[GGA-PBE] Co₅NbTa₂Ti₂ (P4/mmm), +3% biaxial strain in the (110) plane, other dimensions held (remark: doubtful): strain energy per atom = 30.26 meV atom⁻¹